DFT results

SiO2(101) surface (α-cristobalite) bearing 4.9 OH/nm² as single silanols, reaction O-Zr(NMe2)3* → O-Zr(NMe2)(NMeCH2)* + HNMe2 (hydrogen transfer between ligands; following O-H* + Zr(NMe2)4 → O-Zr(NMe2)3* + HNMe2; the grafted Zr is bonded to one O and one OH of the surface), 1.63 nm² cell
functional: r2SCAN+rVV10
remark: not checked against measurements; a lower path may exist
activation energy Ea: 1.32 eV

silicon (100)-(2×1) with a single chlorine on each dimer atom, etch step (*Si)SiCl3 → *SiCl + SiCl2(g) (SiCl2 leaving; once the site has reacted with 2 Cl2), 1.18 nm² cell
functional: r2SCAN+rVV10
remark: this method missed its lab check on barriers; includes the strain of a crowded layer
energy barrier: 0.91 eV
reverse barrier from the adsorbed products: 0.25 eV
maximum energy climb along the path through desorption, from any state to a later one: 0.91 eV

hydroxylated HfO2 (monoclinic) (-111), 2.3 terminal + 2.3 bridging OH/nm^2, reaction O-H* + Hf(NEtMe)4 → O-Hf(NEtMe)3* + HNEtMe (first ligand exchange), 1.31 nm² cell
functional: r2SCAN+rVV10
remark: this method missed its lab check on barriers; a lower path may exist
activation energy from the adsorbed state: 0.18 eV
ΔETS with reactants at infinite separation as reference: -2.46 eV
reverse barrier from the adsorbed products: 0.78 eV

zinc-blende ZnS(110), with one H2S for each top Zn, a third of them split into SH and H, reaction S-H* + HfCl4 → S-HfCl3* + HCl (first ligand exchange), 1.22 nm² cell
functional: HSE06-D3(BJ)//r2SCAN+rVV10
remark: r2SCAN+rVV10 missed its lab check on barriers
activation energy from the adsorbed state: 0.74 eV
ΔETS with reactants at infinite separation as reference: -0.53 eV
reverse barrier from the adsorbed products: 0.03 eV
overall barrier height, largest energy difference between any state and a later, higher one, counting desorption: 0.93 eV

Ge(111):H (1 H per top Ge), etch step (*Ge)3GeH + H2O(g) + H2O(g) → (*Ge)2GeH(OH) + *GeH + H2O(g) (H2O breaking the Ge-Ge back bond, with a second H2O as the proton's relay), 1.25 nm² cell
functional: rev-vdW-DF2//r2SCAN+rVV10
remark: r2SCAN+rVV10 missed its lab check on barriers
activation energy from the adsorbed state: 2.43 eV
saddle-point energy relative to the separated-reactant asymptote: 1.95 eV
reverse barrier from the adsorbed products: 1.28 eV
overall activation barrier including desorption (largest uphill energy difference from any state to a later one): 2.43 eV

amorphous Si3N4 with 4.3 NH2 and 4.3 NH per 100 Å² of surface, reaction [C5H7O2]* + Mo(NtBu)2(NMe2)2 → NMe2* + [C5H7O2]Mo(NtBu)2(NMe2) (Mo(NtBu)2(NMe2)2 = bis(tert-butylimido)bis(dimethylamido)molybdenum) at a full inhibitor layer of acetylacetone (enol) (bound by Hacac + NH2* → C5H7O2* + NH3; 3.4 per nm²), less one molecule per cell,, 1.16 nm² cell
functional: r2SCAN+rVV10
remark: not checked against measurements; crowded by its periodic images; from a constrained structure, not a true saddle; its edge-sharing tetrahedra may be unusually reactive; one patch of a glass that a learned potential made; the slab has a lower form
activation barrier from the adsorbed state: 4.45 eV

Si0.5Ge0.5(100)-(2×1), with one H on each dimer atom, reaction Si-H* + BCl3 → Si-BCl2* + HCl (ligand exchange on a hydrogen-ended surface), 1.22 nm² cell
functional: HSE06-D3(BJ)//r2SCAN+rVV10
remark: not checked against measurements; one random arrangement of the alloy
activation energy from the adsorbed state: 1.44 eV
ΔETS with reactants at infinite separation as reference: 1.06 eV
reverse barrier from the adsorbed products: 0.86 eV
overall barrier height, largest energy difference between any state and a later, higher one, counting desorption: 1.44 eV

bare TiN(100) surface, reaction HfCl4 → HfCl3* + Cl* (dissociative adsorption), 1.16 nm² cell
functional: rev-vdW-DF2//r2SCAN+rVV10
remark: r2SCAN+rVV10 missed its lab check on barriers; its electronic state is in doubt
activation energy from the adsorbed state: 1.52 eV
ΔETS with reactants at infinite separation as reference: -1.68 eV
reverse activation energy: 0.09 eV

bare W(110), reaction [C2H5O]* + MoCl5 → Cl* + [C2H5O]MoCl4 at a full inhibitor layer of ethanol (bound by EtOH → C2H5O* + ½ H2; 6.7 per nm²), 1.48 nm² cell
functional: rev-vdW-DF2//r2SCAN+rVV10
remark: not checked against measurements; a lower path may exist; from a constrained structure, not a true saddle; the adsorbed precursor is ionized, so this holds only at about one per cell
activation barrier from the adsorbed state: 1.75 eV

bare Mo(110), reaction NH3 → NH2* + H*, 1.12 nm² cell
functional: rev-vdW-DF2//r2SCAN+rVV10
remark: r2SCAN+rVV10 missed its lab check on barriers
activation barrier from the adsorbed state: 0.76 eV
ΔE‡ relative to the separated reactants: -0.36 eV

clean ruthenium (0001) surface, reaction Hhfac → hfac* + H* (by O-H scission; Hhfac = hexafluoroacetylacetone (enol)), 1.01 nm² cell
functional: r2SCAN+rVV10
remark: this method missed its lab check on barriers
activation barrier from the adsorbed state: 0.81 eV
ΔE‡ relative to the separated reactants: -2.01 eV

hydroxylated α-Al2O3 substrate, (0001) face, bridging OH site density 15.3 nm⁻², reaction O-H* + Ta(NMe2)5 → O-Ta(NMe2)4* + HNMe2 (first ligand exchange), 1.37 nm² cell
functional: r2SCAN+rVV10
remark: this method missed its lab check on barriers
activation energy from the adsorbed state: 1.28 eV
ΔETS with reactants at infinite separation as reference: 0.38 eV
reverse barrier from the adsorbed products: 0.09 eV